Calculated properties

With DFT (PBEsol), we obtain for ScAsO3 (space group R3m) (remark: without LO-TO splitting) an ω_max(Γ) of 733 cm^-1. With DFT (PBEsol), we obtain for tetragonal ordered Ga0.2Al0.8N (space group I-4) (+1% uniaxial deformation along [110]) (remark: without LO-TO splitting) an ω_max(Γ) of 717 cm^-1. Calculations on trigonal Nb2O9Pb3Ti (space group P-3m1) with MACE-MPA-0 (machine-learned potential) (remark: without LO-TO splitting) yield an ω_max(Γ) of 571 cm^-1. Calculations on orthorhombic ordered In0.2Al0.8P0.8Sb0.2 (space group Imm2) with SOGGA11 (remark: without LO-TO splitting) yield an ω_max(Γ) of 424 cm^-1. Calculations on monoclinic Cd2CuInS4 (space group Cm) with MACE-MPA-0 (machine-learned potential) (remark: without LO-TO splitting) yield an ω_max(Γ) of 301 cm^-1. Calculations on RbLaAs (space group Imm2) with PET-OMat-S (machine-learned potential) (remark: without LO-TO splitting) yield an ω_max(Γ) of 158 cm^-1. Calculations on cubic CuGaMn2 (space group F-43m) with PET-OMat-S (machine-learned potential) (remark: without LO-TO splitting) yield an ω_max(Γ) of 219 cm^-1. Calculations on Lu3In5 (space group Cmmm) with MACE-MPA-0 (machine-learned potential) (remark: without LO-TO splitting) yield an ω_max(Γ) of 121 cm^-1. With PET-OMat-S (machine-learned potential), we obtain for monoclinic Ag2Al5Cu2Ir (space group Cm) (remark: without LO-TO splitting) an ω_max(Γ) of 366 cm^-1. Calculations on trigonal Ge2Ni3Si (space group P3m1) with PET-OMat-S (machine-learned potential) (remark: without LO-TO splitting) yield an ω_max(Γ) of 325 cm^-1. With Stillinger-Weber (force field), we obtain for orthorhombic ordered Zn0.6Hg0.4S0.8Te0.2 (space group Imm2) (remark: without LO-TO splitting) an ω_max(Γ) of 442 cm^-1. With hybrid DFT (HSE06), we obtain for orthorhombic NbV (space group Pmm2) (remark: doubtful: it relaxed to a cell whose proportions differ from the given one's by over 8%; without LO-TO splitting) an ω_max(Γ) of 290 cm^-1. Calculations on monoclinic Ba2BiO6Ta (space group C2/m) (-1% uniaxial deformation along [100]) with DFT (PBEsol) (remark: without LO-TO splitting) yield an ω_max(Γ) of 763 cm^-1. With SevenNet-l3i5 (machine-learned potential), we obtain for Ba2ZrSnO6 (space group P4/mmm) (remark: without LO-TO splitting) an ω_max(Γ) of 725 cm^-1. Calculations on tetragonal ordered Ta0.2Nb0.8Mo (space group P4/mmm) with PET-OMat-S (machine-learned potential) (remark: without LO-TO splitting) yield an ω_max(Γ) of 247 cm^-1. With DFT (PBEsol), we obtain for LuAg5 (space group C2/m) (remark: without LO-TO splitting) an ω_max(Γ) of 156 cm^-1.